At the transition-state theory on r²SCAN-D4//PBE0-D3(BJ) level, the gas-phase reaction SiMe3(NHiPr) → SiHMe3 + HN=CMe2 (remark: not checked against measurements) shows a log10(k∞/s⁻¹) at 200 °C of -20.6, a log10(k∞/s⁻¹) at 300 °C of -14.8 and a log10(k∞/s⁻¹) at 400 °C of -10.7. According to transition-state theory on ωB97M(2)//PBE0-D3(BJ), the gas-phase reaction Ti(iBu)Cl3 → TiHCl3 + Me2C=CH2 (remark: not checked against measurements; the saddle lies below the separated products) has a log10(k∞/s⁻¹) at 200 °C of 0.1, a log10(k∞/s⁻¹) at 300 °C of 2.4 and a log10(k∞/s⁻¹) at 400 °C of 4.1. At the transition-state theory on ωB97M(2)//PBE0-D3(BJ) level, the gas-phase reaction Sb(NiPr2)3 → Sb(NHiPr)(NiPr2)2 + propene (remark: not checked against measurements) shows a log10(k∞/s⁻¹) at 200 °C of -16.8, a log10(k∞/s⁻¹) at 300 °C of -11.5 and a log10(k∞/s⁻¹) at 400 °C of -7.8. At the transition-state theory on PBE0-D3(BJ) level, the gas-phase reaction AsH2(OtBu) → AsH + tBuOH (remark: not checked against measurements; the products need a change of spin) shows a log10(k∞/s⁻¹) at 200 °C of -8.8, a log10(k∞/s⁻¹) at 300 °C of -4.9 and a log10(k∞/s⁻¹) at 400 °C of -2.2. At the transition-state theory on PBE0-D3(BJ)//ωB97M-V level, the gas-phase reaction Zr(OiPr)4 → ZrH(OiPr)3 + Me2CO (remark: not checked against measurements; the saddle lies below the separated products) shows a log10(k∞/s⁻¹) at 200 °C of -8.7, a log10(k∞/s⁻¹) at 300 °C of -5.0 and a log10(k∞/s⁻¹) at 400 °C of -2.3. At the transition-state theory on CCSD(T)//PBE0-D3(BJ) level, the gas-phase reaction Ti(nPr)(OMe)3 → TiH(OMe)3 + propene (remark: not checked against measurements) shows a log10(k∞/s⁻¹) at 200 °C of -3.7, a log10(k∞/s⁻¹) at 300 °C of -0.8 and a log10(k∞/s⁻¹) at 400 °C of 1.3. At the transition-state theory on PBE0-D3(BJ) level, the gas-phase reaction SiF3(NHiPr) → SiF3(NH2) + propene (remark: not checked against measurements) shows a log10(k∞/s⁻¹) at 200 °C of -18.8, a log10(k∞/s⁻¹) at 300 °C of -13.2 and a log10(k∞/s⁻¹) at 400 °C of -9.2. At the transition-state theory on r²SCAN-D4//PBE0-D3(BJ) level, the gas-phase reaction In(NiPr2)3 → InH(NiPr2)2 + iPrN=CMe2 (remark: not checked against measurements) shows a log10(k∞/s⁻¹) at 200 °C of -0.3, a log10(k∞/s⁻¹) at 300 °C of 2.0 and a log10(k∞/s⁻¹) at 400 °C of 3.7. At the transition-state theory on PBE0-D3(BJ) level, the gas-phase reaction SiH3(NHEt) → SiH2 + EtNH2 (remark: not checked against measurements; the saddle lies below the separated products) shows a log10(k∞/s⁻¹) at 200 °C of -17.3, a log10(k∞/s⁻¹) at 300 °C of -12.0 and a log10(k∞/s⁻¹) at 400 °C of -8.2. According to transition-state theory on CCSD(T)//PBE0-D3(BJ), the gas-phase reaction AlH2(NiPr2) → AlH2(NHiPr) + propene (remark: not checked against measurements) has a log10(k∞/s⁻¹) at 200 °C of -19.4, a log10(k∞/s⁻¹) at 300 °C of -13.6 and a log10(k∞/s⁻¹) at 400 °C of -9.5. At the transition-state theory on ωB97M(2)//PBE0-D3(BJ) level, the gas-phase reaction AlH2(SMe) → AlH + MeSH (remark: not checked against measurements; the program warned about an electronic state) shows a log10(k∞/s⁻¹) at 200 °C of -16.9, a log10(k∞/s⁻¹) at 300 °C of -11.6 and a log10(k∞/s⁻¹) at 400 °C of -7.8. At the transition-state theory on PBE0-D3(BJ) level, the gas-phase reaction GeEtCl3 → GeHCl3 + C2H4 (remark: not checked against measurements) shows a log10(k∞/s⁻¹) at 200 °C of -27.0, a log10(k∞/s⁻¹) at 300 °C of -20.0 and a log10(k∞/s⁻¹) at 400 °C of -15.1. At the transition-state theory on r²SCAN-D4//PBE0-D3(BJ) level, the gas-phase reaction Zr(NHtBu)4 → Zr(NH2)(NHtBu)3 + Me2C=CH2 (remark: not checked against measurements) shows a log10(k∞/s⁻¹) at 200 °C of -15.8, a log10(k∞/s⁻¹) at 300 °C of -10.7 and a log10(k∞/s⁻¹) at 400 °C of -7.1. According to transition-state theory on ωB97M(2)//PBE0-D3(BJ), the gas-phase reaction GeH3Ph → GeH2 + C6H6 (remark: not checked against measurements) has a log10(k∞/s⁻¹) at 200 °C of -14.1, a log10(k∞/s⁻¹) at 300 °C of -9.3 and a log10(k∞/s⁻¹) at 400 °C of -5.9. According to transition-state theory on ωB97M(2)//PBE0-D3(BJ), the gas-phase reaction TaF4(NHtBu) → TaF4(NH2) + Me2C=CH2 (remark: not checked against measurements) has a log10(k∞/s⁻¹) at 200 °C of -11.5, a log10(k∞/s⁻¹) at 300 °C of -6.9 and a log10(k∞/s⁻¹) at 400 °C of -3.7. According to transition-state theory on ωB97M-V//PBE0-D3(BJ), the gas-phase reaction Ge(NEt2)4 → GeH(NEt2)3 + EtN=CHMe (remark: not checked against measurements) has a log10(k∞/s⁻¹) at 200 °C of -19.6, a log10(k∞/s⁻¹) at 300 °C of -13.8 and a log10(k∞/s⁻¹) at 400 °C of -9.7.